monoclinic zirconium oxide, Mo_i; r2SCAN with HSE06 band edges (remark: a lower state may be missing; a charge may not be stable); lowest stable charge -2 e